4H-SiC in P63mc, vanadium (V, which isn't a vacancy) on Si's site, 4H polytype, charge -1, spin 1, on the quasi-cubic site of Si, about C3v symmetry, nucleus: C with 3 Si at 1.85 Å and 1 V at 2.06 Å, 2.06 Å from the atom with the most spin by HSE06 → principal ¹³C hyperfine coupling constant of smallest magnitude -12.4 MHz, middle principal component of the carbon-13 HFC tensor (ordered by magnitude) -14.2 MHz, principal ¹³C hyperfine coupling constant of largest magnitude -14.2 MHz, core polarisation term of the ¹³C isotropic HFCC 1.56 MHz